Computed values

Formula  Symmetry  Case  Method  CO adsorption energy (HSE06) [eV]
BaZnVF7  P21/c, monoclinic  (100) slab  the study of adsorption in HSE06 (starting from r²SCAN+rVV10's structures)  -0.20
ordered Bi2Te1.5S1.5  R3m, rhombohedral  (11-20) slab  the study of adsorption in HSE06 (starting from r²SCAN+rVV10's structures)  -0.09
KVOF4  P21/c, monoclinic  (010) slab  the study of adsorption in HSE06 (starting from r²SCAN's structures)  -0.11
cubic GaP  -  (110) slab  the study of adsorption in HSE06 (starting from r²SCAN's structures)  -0.27
AgSn2Te3  Immm, orthorhombic  (103) slab  the study of adsorption in HSE06 (starting from r²SCAN+rVV10's structures)  -0.01
AgVOF4  P21/c  (011) surface  the study of adsorption in HSE06 (starting from r²SCAN's structures)  -0.62
Cu2BeGeTe4  I-4, tetragonal  (100) slab  the study of adsorption in HSE06 (starting from r²SCAN's structures)  -0.87
Sb2AsS2  C2/m, monoclinic  (20-1) slab  the study of adsorption in HSE06 (starting from r²SCAN+rVV10's structures)  -0.08